Calculated properties

* Ge, point defect H<sub>i</sub>, charge +1, no free-carrier scattering, 1e20 defects/cm³: PBEsol (partly with r2SCAN force constants) + T-matrix and Boltzmann transport (remark: the same calculation in r2SCAN missed its lab check on dopants that give free carriers; the host's gap nearly or wholly closes in this functional; rough, as an atom is too loosely held to be harmonic) phonon thermal conductivity degradation (T = 300 K) 15 %, increase in inverse thermal conductivity at 300 K 3.6 m K/kW
* α-Al2O3 (space group R-3c), Pb on Al's site, charge +1, no free-carrier scattering, 1e20 defects/cm³, averaged over directions: PBEsol (partly with r2SCAN force constants) + T-matrix and Boltzmann transport (remark: the same calculation in r2SCAN missed its lab check on dopants that give free carriers; the defect's scattering is probably a little low; may not be converged in the phonon mesh) phonon thermal conductivity degradation (T = 300 K) 34 %, increase in inverse thermal conductivity at 300 K 14 m K/kW
* OZn, point defect Sb<sub>Zn</sub>, charge +3, no free-carrier scattering, 1e20 defects/cm³, averaged over directions: r2SCAN + T-matrix and Boltzmann transport (remark: this method missed its lab check on dopants that give free carriers; the defect's scattering is probably a little low; the change in the bonds probably reaches beyond the atoms calculated) phonon thermal conductivity degradation (T = 300 K) 52 %, increase in inverse thermal conductivity at 300 K 23 m K/kW
* AsGa, point defect B<sub>As</sub>, charge -2, no free-carrier scattering, 1e20 defects/cm³: r2SCAN + T-matrix and Boltzmann transport (remark: this method missed its lab check on dopants that give free carriers; the defect's scattering is probably a little low) phonon thermal conductivity degradation (T = 300 K) 26 %, increase in inverse thermal conductivity at 300 K 8.2 m K/kW
* BN (space group F-43m), interstitial P, charge +3, no free-carrier scattering, 1e20 defects/cm³: r2SCAN + T-matrix and Boltzmann transport (remark: this method missed its lab check on dopants that give free carriers; the defect's scattering is probably a little low) phonon thermal conductivity degradation (T = 300 K) 65 %, increase in inverse thermal conductivity at 300 K 2.2 m K/kW
* 4H-CSi, point defect Mo<sub>C</sub>, 4H polytype, hexagonal (h) C site, neutral, Mo relaxed off the site, like an interstitial beside a vacancy, 1e20 defects/cm³, averaged over directions: r2SCAN + T-matrix and Boltzmann transport (remark: this method missed its lab check) phonon thermal conductivity degradation (T = 300 K) 68 %, increase in inverse thermal conductivity at 300 K 5.0 m K/kW
* zinc-blende AlAs (space group F-43m), Li on Al's site, charge -2, no free-carrier scattering, 1e20 defects/cm³: PBEsol (partly with r2SCAN force constants) + T-matrix and Boltzmann transport (remark: the same calculation in r2SCAN missed its lab check on dopants that give free carriers; the defect's scattering is probably a little low; the change in the bonds probably reaches beyond the atoms calculated) phonon thermal conductivity degradation (T = 300 K) 56 %, increase in inverse thermal conductivity at 300 K 18 m K/kW
* monoclinic Ga<sub>2</sub>O<sub>3</sub>, point defect Se<sub>O</sub>, threefold (two octahedral Ga neighbors) O site, neutral, 1e20 defects/cm³, averaged over directions: PBEsol (partly with r2SCAN force constants) + T-matrix and Boltzmann transport (remark: the same calculation in r2SCAN missed its lab check; probably a little high, from the phonon mesh) phonon thermal conductivity degradation (T = 300 K) 13 %, increase in inverse thermal conductivity at 300 K 8.6 m K/kW